Computed values

clean Mo(110) surface, surface Mo atom (bonded to H and 10 Mo, and to C and Si of the adsorbate; 0.1 Å above the adsorbate-free surface's top heavy atom; one of 2 alike) beside the adsorbed product of the step SiMe3(NMe2) → SiMe3* + NMe2*, adsorbed at an areal density of 0.89/nm²
functional: r2SCAN ΔSCF on r2SCAN+rVV10 geometries
remark: its lab check passed, but had no case like this; the product may have lower forms
Mo 3d5/2 binding energy (referenced to the Fermi level, calibrated to one measured line): 227.81 eV
molybdenum 3d5/2 core-electron binding energy shift (ΔCEBE) from the same level in the substrate: -0.08 eV
initial-state component of the Mo 3d5/2 binding energy shift with respect to the substrate line: 0.05 eV
final-state contribution to the Mo 3d5/2 core-level shift relative to the substrate peak: -0.13 eV